Computed values

| crystal | space group | case | functional | remark | E$_{surf}$ [J m⁻²] |
|---|---|---|---|---|---|
| WMoGe2Si2 | Amm2 | (010) surface, 6.9 Å film | DFT-HSE06 | doubtful: it includes the strain energy of another functional's geometry | 2.29 |
| PbS | P6$_3$/mmc, #194 | (11$\bar{2}$0) slab, 8.1 Å film | DFT (LDA) | doubtful: it includes the strain energy of another functional's geometry | 0.45 |
| SrTe$_2$ | I4/mcm, #140 | (100) slab, 13.8 Å film | DFT-HSE06 | - | 0.39 |
| CrV | Imma, #74 | (110) slab, 3.5 Å film | DFT-PBEsol | doubtful | 3.34 |